crystal, case, method, remark, NQCC C_Q for ¹⁷O [MHz], EFG tensor asymmetry
low-density amorphous InGaZnO4 (4.75 g/cm³), "O atom (bonded to 2 In and 1 Zn; 2.95 Å from the defect) at interstitial H (charge +1; as a hydroxyl; nearest metals Ga at 2.4 Å, Zn at 2.6 Å, Ga at 3.2 Å, In at 3.2 Å and Ga at 3.4 Å)", r²SCAN, such values missed their lab check; a learned potential made the glass; includes a lasting rearrangement of the glass, 4.37, 0.44